r²SCAN predicts that a Zn atom (bonded to 4 O; 3.74 Å from the defect) at interstitial H (charge -1; as a hydroxyl; nearest metals Ga at 2.4 Å, Zn at 2.5 Å, Ga at 3.1 Å, Ga at 3.6 Å and Zn at 3.6 Å) in a-InGaZnO4 (low density, 5.24 g/cc) (remark: not checked against measurements; a learned potential made the glass; it may ionize in a larger cell; metals trap two of the electrons, and in HSE06 such forms are almost never as stable as charge +1; includes a lasting rearrangement of the glass; without the cell's charged background, about 0.2 eV higher per unit of positive charge; with the core hole its sign may differ) has a Zn 1s XPS binding energy shift (initial-state approximation) referenced to the mean of all Zn sites in the defect-free film of -0.36 eV and a Zn 1s binding energy shift in the initial-state approximation, relative to the same atom without the defect of -0.27 eV. r²SCAN gives a Zn atom (bonded to 3 O; to 4 O without the defect; 1.76 Å from the defect) at an O vacancy (charge 0; the missing O was bonded to 1 In and 3 Zn; nearest metals In at 1.6 Å, Zn at 1.8 Å, Zn at 2.3 Å, Zn at 2.4 Å and Ga at 3.6 Å) in amorphous multicomponent oxide with In, Ga and Zn cations in a mole ratio of 1:1:2 (remark: not checked against measurements; a learned potential made the glass; with the core hole its sign may differ) a Zn 1s XPS binding energy shift (initial-state approximation) referenced to the mean of all Zn sites in the defect-free film of 0.52 eV and a Zn 1s binding energy shift in the initial-state approximation, relative to the same atom without the defect of 0.74 eV. r²SCAN predicts that a Zn atom (bonded to 4 O; 3.89 Å from the defect) at interstitial H (charge +1; as a hydroxyl; nearest metals Zn at 2.3 Å, Zn at 2.4 Å, Zn at 2.4 Å, In at 2.5 Å and Zn at 2.6 Å) in amorphous multicomponent oxide with In, Ga and Zn cations in a mole ratio of 1:1:4 (remark: not checked against measurements; a learned potential made the glass; includes a lasting rearrangement of the glass; without the cell's charged background, about 0.2 eV higher per unit of positive charge; with the core hole its sign may differ) has a Zn 1s XPS binding energy shift (initial-state approximation) referenced to the mean of all Zn sites in the defect-free film of 0.34 eV and a Zn 1s binding energy shift in the initial-state approximation, relative to the same atom without the defect of 0.06 eV. r²SCAN predicts that a Zn atom (bonded to 4 O; 2.07 Å from the defect) at an O vacancy (charge +2; the missing O was bonded to 4 Zn; nearest metals Zn at 1.9 Å, Zn at 2.0 Å, Zn at 2.1 Å, Zn at 2.5 Å and Zn at 2.9 Å) in amorphous ternary oxide containing indium and zinc in a mole ratio of 1 to 5 (remark: not checked against measurements; a learned potential made the glass; without the cell's charged background, about 0.2 eV higher per unit of positive charge; with the core hole its sign may differ) has a Zn 1s XPS binding energy shift (initial-state approximation) referenced to the mean of all Zn sites in the defect-free film of 0.33 eV and a Zn 1s binding energy shift in the initial-state approximation, relative to the same atom without the defect of 0.00 eV. r²SCAN gives a Zn atom (bonded to 3 O; to 5 O without the defect; 2.42 Å from the defect) at interstitial H (charge -1; as H on metal; nearest metals Ga at 1.6 Å, Ga at 2.4 Å, Zn at 2.4 Å, Ga at 2.8 Å and Zn at 2.9 Å) in amorphous multicomponent oxide with In, Ga and Zn cations in a mole ratio of 1:3:2 (remark: not checked against measurements; a learned potential made the glass; usually not the lowest form at this charge; includes a lasting rearrangement of the glass; without the cell's charged background, about 0.2 eV higher per unit of positive charge; with the core hole its sign may differ) a Zn 1s XPS binding energy shift (initial-state approximation) referenced to the mean of all Zn sites in the defect-free film of 0.75 eV and a Zn 1s binding energy shift in the initial-state approximation, relative to the same atom without the defect of 0.91 eV. r²SCAN gives a Zn atom (with a share of the trapped electrons; neighbours O at 1.93 and 1.98 Å; nearest metal Zn at 2.53 Å; 1.45 Å from the defect) at an O vacancy (charge 0; the missing O was bonded to 4 Zn; nearest metals Zn at 1.5 Å, Zn at 1.7 Å, Zn at 2.0 Å, Zn at 2.1 Å and Zn at 2.8 Å) in amorphous Ga-Zn oxide (Ga:Zn = 1:5) (remark: not checked against measurements; a learned potential made the glass; with the core hole its sign may differ) a Zn 1s XPS binding energy shift (initial-state approximation) referenced to the mean of all Zn sites in the defect-free film of 1.38 eV and a Zn 1s binding energy shift in the initial-state approximation, relative to the same atom without the defect of 1.13 eV. r²SCAN predicts that a Zn atom (bonded to 4 O; 3.69 Å from the defect) at an O vacancy (charge 0; the missing O was bonded to 2 In and 1 Zn; nearest metals In at 1.7 Å, Zn at 1.7 Å, In at 1.8 Å, Zn at 3.4 Å and Zn at 3.5 Å) in amorphous ternary oxide containing indium and zinc in a mole ratio of 1 to 1 (remark: not checked against measurements; a learned potential made the glass; with the core hole its sign may differ) has a Zn 1s XPS binding energy shift (initial-state approximation) referenced to the mean of all Zn sites in the defect-free film of 0.15 eV and a Zn 1s binding energy shift in the initial-state approximation, relative to the same atom without the defect of 0.06 eV. r²SCAN gives a Zn atom (neighbours O at 1.97, 1.98 and 2.01 Å; H at 1.67 Å; nearest metal Zn at 2.69 Å; 1.67 Å from the defect) at interstitial H (charge -1; as H on metal; nearest metals Zn at 1.7 Å, Zn at 1.7 Å, Zn at 2.6 Å, Zn at 2.6 Å and Zn at 2.7 Å) in amorphous ternary oxide containing indium and zinc in a mole ratio of 1 to 3 (remark: not checked against measurements; a learned potential made the glass; usually not the lowest form at this charge; without the cell's charged background, about 0.2 eV higher per unit of positive charge; with the core hole its sign may differ) a Zn 1s XPS binding energy shift (initial-state approximation) referenced to the mean of all Zn sites in the defect-free film of 0.48 eV and a Zn 1s binding energy shift in the initial-state approximation, relative to the same atom without the defect of 0.54 eV.